MnCo (P-6m2), +3% uniaxial strain along [0001], other dimensions held / TPSS / average DOS within approximately ±0.2 eV of the Fermi level 1.398 states/eV per atom / Fermi-surface average of v_F 3.078 10⁵ m/s
Co₂KSbAs (I4mm, #107), [001] axis strained uniaxially by -0.75% / PBE+rVV10L / average DOS within approximately ±0.2 eV of the Fermi level 0.446 states/eV per atom
intermetallic WMo (Cmmm, #65), [001] axis strained uniaxially by +1.5% / PBE / average DOS within approximately ±0.2 eV of the Fermi level 0.535 states/eV per atom / Fermi-surface average of v_F 7.754 10⁵ m/s / axial stress under uniaxial loading (tensile positive) 4.986 GPa
SrPd (Cmcm) / r²SCAN / average DOS within approximately ±0.2 eV of the Fermi level 0.238 states/eV per atom
Fe2CoNi5 (Pmmm), -2.4% biaxial strain in the (100) plane / r²SCAN / average DOS within approximately ±0.2 eV of the Fermi level 0.404 states/eV per atom / spin polarization around the Fermi energy -39.13 % / maximum atom-resolved spin moment 3.051 μ_B
intermetallic Fe₃Ni₄ (C2/m, #12), -3% isotropic strain within the (100) plane / WC / average DOS within approximately ±0.2 eV of the Fermi level 0.947 states/eV per atom / spin polarization around the Fermi energy -65.65 % / maximum atom-resolved spin moment 2.674 μ_B
VWS₂Te₂, nanosheet, under an in-plane biaxial strain of +3% / PBEsol (remark: doubtful) / average DOS within approximately ±0.2 eV of the Fermi level 0.501 states/eV per atom
titanium aluminide (P6̄m2, #187), +0.8% isotropic strain within the (112̄0) plane / r²SCAN / average DOS within approximately ±0.2 eV of the Fermi level 1.134 states/eV per atom / Fermi-surface average of v_F 3.181 10⁵ m/s / E(ε) − E(0) 0.832 meV per atom / average in-plane normal stress (+ tensile, − compressive) 1.231 GPa
intermetallic Co₂Cu₂Al (Imm2, #44) / WC / average DOS within approximately ±0.2 eV of the Fermi level 0.660 states/eV per atom / spin polarization around the Fermi energy -38.46 % / maximum atom-resolved spin moment 1.510 μ_B
intermetallic CoCu (P6̄m2, #187), +1.5% isotropic strain within the (101̄0) plane / PBE / average DOS within approximately ±0.2 eV of the Fermi level 0.873 states/eV per atom / Fermi-surface average of v_F 3.544 10⁵ m/s / spin polarization around the Fermi energy -62.86 % / maximum atom-resolved spin moment 1.712 μ_B
In3NPAs (P3m1) / revPBE / average DOS within approximately ±0.2 eV of the Fermi level 0.129 states/eV per atom / G_Hill 25.04 GPa / Young's modulus (Voigt–Reuss–Hill average) 65.65 GPa / stiffness matrix element C11 91.45 GPa / stiffness matrix element C12 42.06 GPa / stiffness matrix element C13 34.56 GPa
intermetallic PtCu₃Al₆ (Pm, #6), [001] axis strained uniaxially by -2% / PBEsol / average DOS within approximately ±0.2 eV of the Fermi level 0.259 states/eV per atom / E(ε) − E(0) 3.157 meV per atom / axial stress under uniaxial loading (tensile positive) -3.438 GPa
intermetallic YZrFe₄ (F4̄3m, #216) / r²SCAN / average DOS within approximately ±0.2 eV of the Fermi level 0.365 states/eV per atom / spin polarization around the Fermi energy -28.90 % / maximum atom-resolved spin moment 2.327 μ_B
Ni₂SiGe (Pmc2₁, #26), [010] axis strained uniaxially by -1.5% / PBEsol / average DOS within approximately ±0.2 eV of the Fermi level 0.289 states/eV per atom
Co2C (Pnnm) / LDA / average DOS within approximately ±0.2 eV of the Fermi level 0.917 states/eV per atom
Pt₃S₂Se₄ (Cm, #8) / GFN1-xTB (tight binding) (remark: doubtful: it relaxed to a cell whose proportions differ from the given one's by over 8%) / average DOS within approximately ±0.2 eV of the Fermi level 0.076 states/eV per atom
intermetallic CoNi₄Al₅ (P4/mmm, #123), +1% [100] uniaxial strain, lateral dimensions fixed / r²SCAN / average DOS within approximately ±0.2 eV of the Fermi level 0.452 states/eV per atom
FePtNi4 (P3m1) / PBEsol / average DOS within approximately ±0.2 eV of the Fermi level 1.406 states/eV per atom / spin polarization around the Fermi energy -73.15 % / maximum atom-resolved spin moment 2.510 μ_B
ScVH2 (Pmmm) / LDA / average DOS within approximately ±0.2 eV of the Fermi level 0.570 states/eV per atom / Fermi-surface average of v_F 2.541 10⁵ m/s
titanium vanadium silicide (TiVSi₂) (Immm, #71) / vdW-DF-cx / average DOS within approximately ±0.2 eV of the Fermi level 0.630 states/eV per atom / Fermi-surface average of v_F 4.142 10⁵ m/s
intermetallic Co₃Ag (Pmmm, #47) / PBEsol / average DOS within approximately ±0.2 eV of the Fermi level 1.120 states/eV per atom / Fermi-surface average of v_F 2.695 10⁵ m/s / spin polarization around the Fermi energy -72.36 % / maximum atom-resolved spin moment 1.680 μ_B
Si₂GeSn (P6̄m2, #187), -1.2% isotropic strain within the (0001) plane / optB88-vdW / average DOS within approximately ±0.2 eV of the Fermi level 0.126 states/eV per atom
Ba3P (P63/mcm), at 4 GPa / r²SCAN+SOC / average DOS within approximately ±0.2 eV of the Fermi level 0.853 states/eV per atom
B11 CuTi, [100] axis strained uniaxially by -0.8% / PBE / average DOS within approximately ±0.2 eV of the Fermi level 0.623 states/eV per atom / Fermi-surface average of v_F 3.799 10⁵ m/s / E(ε) − E(0) 0.428 meV per atom / axial stress under uniaxial loading (tensile positive) -0.836 GPa
zirconium titanium nickel silicide (ZrTiNi₂Si₄) (Pm, #6), +1.5% isotropic strain within the (010) plane / LDA / average DOS within approximately ±0.2 eV of the Fermi level 0.338 states/eV per atom / E(ε) − E(0) 4.444 meV per atom / average in-plane normal stress (+ tensile, − compressive) 3.647 GPa
ditantalum nitride (P3̄1m, #162) / PBEsol / average DOS within approximately ±0.2 eV of the Fermi level 0.347 states/eV per atom
D022 Ni₃V, [001] axis strained uniaxially by +0.5% / PBEsol / average DOS within approximately ±0.2 eV of the Fermi level 0.665 states/eV per atom / Fermi-surface average of v_F 2.734 10⁵ m/s / E(ε) − E(0) 0.198 meV per atom / axial stress under uniaxial loading (tensile positive) 1.141 GPa
CuInTe2 (C2/m), +1% biaxial strain in the (100) plane, other dimensions held / PBE / average DOS within approximately ±0.2 eV of the Fermi level 0.670 states/eV per atom / Fermi-surface average of v_F 5.576 10⁵ m/s / E(ε) − E(0) 1.475 meV per atom / average in-plane normal stress (+ tensile, − compressive) 1.118 GPa
intermetallic Fe₃Co₂ (I4/mmm, #139), +2.25% biaxial strain in (001), no Poisson relaxation / PBE / average DOS within approximately ±0.2 eV of the Fermi level 0.593 states/eV per atom / spin polarization around the Fermi energy -51.47 % / maximum atom-resolved spin moment 2.830 μ_B
ZnNS₃ (C2/m, #12) / LDA (remark: doubtful) / average DOS within approximately ±0.2 eV of the Fermi level 0.161 states/eV per atom
intermetallic PdPtNi (P3m1, #156) / PBEsol / average DOS within approximately ±0.2 eV of the Fermi level 1.556 states/eV per atom / Fermi-surface average of v_F 3.046 10⁵ m/s / spin polarization around the Fermi energy -58.54 % / maximum atom-resolved spin moment 0.853 μ_B / orientationally averaged unscreened plasma frequency 6.779 eV / intraband plasma frequency ω_p (E ∥ ab) 7.077 eV
β′-ZnAg (Pm-3m) / PW91 / average DOS within approximately ±0.2 eV of the Fermi level 0.244 states/eV per atom